{"compound": "3C-SiC", "space_group": "F-43m", "system": "Na on C's site, charge +3, Na relaxed off the site, no free-carrier scattering, 1e20 defects/cm³", "method": "HSE06 (partly with r2SCAN force constants) + T-matrix and Boltzmann transport", "remark": "the same calculation in r2SCAN missed its lab check on dopants that give free carriers; the defect's scattering is probably a little low; from a small supercell, whose images affect the defect strongly; rough, as an atom is too loosely held to be harmonic", "lattice thermal conductivity reduction at 300 K [%]": 77, "excess thermal resistivity at 300 K [m K/kW]": 6.1}